Simulation summary

ωB97M-V//ωB97X-D3(BJ) predicts that the gas-phase dissociative electron attachment e⁻ + CFClI2 → CFI2 + Cl⁻ (remark: not checked against measurements) has a thermodynamic threshold energy at 0 K of -0.42 eV.

r²SCAN-D4//ωB97X-D3(BJ) predicts that the gas-phase dissociative electron attachment e⁻ + CuCl(NMe3) → Cu(NMe3)⁻ (as loosely held pieces) + Cl (remark: not checked against measurements) has a thermodynamic threshold energy at 0 K of 4.44 eV.